Calculations on the (101) surface of TaV2Fe3 (P4/mmm) (10.7 Å film) with GGA-PBEsol yield a theoretical band gap of 0.00 eV.